[rev-vdW-DF2] reaction Ti(CH3CH(CH3)O)2* → Ti(CH3CH(CH3)O)* + CH3CH(CH3)O* on N/Ti-terminated TiN(100): Ti-O bond length in the transition state (breaking bond) = 3.95 Å, magnitude of the imaginary vibrational wavenumber at the saddle point, slab kept rigid = 44 cm^-1, net charge on the adsorbate at the saddle point (Bader partitioning) = -0.10 e, ΔZPE‡ (forward) = -0.02 eV
[rev-vdW-DF2] reaction Ti(CH3CH(CH3)O)(CH3C(CH3)O)* → Ti(CH3CH(CH3)O)* + CH3C(CH3)O* on Al-terminated γ-TiAl(110): Ti-O bond length in the transition state (breaking bond) = 2.84 Å, magnitude of the imaginary vibrational wavenumber at the saddle point, slab kept rigid = 92 cm^-1, net charge on the adsorbate at the saddle point (Bader partitioning) = -1.57 e, ΔZPE‡ (forward) = -0.06 eV